According to DFT (r2SCAN), Mg7MnScGa8Al7O32 in P1 has a B0 of 198 GPa. At the DFT (r2SCAN) level, CaNd2Ga2O7 in Cc shows a B0 of 152 GPa.